compound & space group & method & formation enthalpy [eV/atom] \\
\hline
YAl₂GaN₄ & I4/mmm & GGA-PBEsol & -0.93 \\